DFT results

the reaction CF3C(O)2CC(CF3)O* → CF3C(O)CC(CF3)O* + O* on Rh(211) was studied in rev-vdW-DF2 (remark: this method missed its lab check), where its energy barrier for the surface reaction from the adsorbed initial state equals 0.37 eV.
the reaction Mo(NH3)(Cp)* → Mo(NH2)(Cp)* + H* on Mo/N-terminated β-Mo2N(001) was studied in RPBE//rev-vdW-DF2, where its energy barrier for the surface reaction from the adsorbed initial state equals 0.34 eV.
CH3N(CH2)CH3* dissociation to CH3N(CH2)CH2* + H* at the (111) surface of platinum was studied in RPBE//rev-vdW-DF2, where its energy barrier for the surface reaction from the adsorbed initial state equals 0.58 eV.
the reaction Cu(acac)2* → Cu(CH3C(O)CHC(CH2)O)(acac)* + H* on Al-terminated θ-CuAl2(001) precovered with 3.8 CH3 per nm² (1.83 nm² cell, acac: acetylacetonate) was studied in RPBE//rev-vdW-DF2 (remark: the surface itself rearranges; it may split as it lands; the search may have missed a lower arrangement of the layer), where its energy barrier for the surface reaction from the adsorbed initial state equals 1.16 eV.
breakdown of Zn(C2H5)2F already adsorbed on tungsten (110) into Zn(C2H5)F* and C2H5* was studied in optB88-vdW//rev-vdW-DF2 (remark: the same calculation in rev-vdW-DF2 missed its lab check; an adsorbate has partly split), where its energy barrier for the surface reaction from the adsorbed initial state equals 0.05 eV.
Within r2SCAN+rVV10//rev-vdW-DF2, the reaction SiClF* → SiF* + Cl* on Si-terminated MnP-type RhSi(011) (axes b < a < c) (remark: the same calculation in rev-vdW-DF2 missed its lab check) is found to have an energy barrier for the surface reaction from the adsorbed initial state of 0.40 eV.
Within r2SCAN+rVV10//rev-vdW-DF2, the reaction Si(CH3)(N(C(CH3)(NCH3))(CH3))* → SiN(C(CH3)(NCH3))(CH3)* + CH3* on Cu(111) (remark: the same calculation in rev-vdW-DF2 missed its lab check) is found to have an energy barrier for the surface reaction from the adsorbed initial state of 1.43 eV.
Within RPBE//rev-vdW-DF2, cyclo[CCHCHCHCHCH]* → cyclo[CCCHCHCHCH]* + H* on Si-terminated C54-TiSi2(111) is found to have an energy barrier for the surface reaction from the adsorbed initial state of 1.28 eV.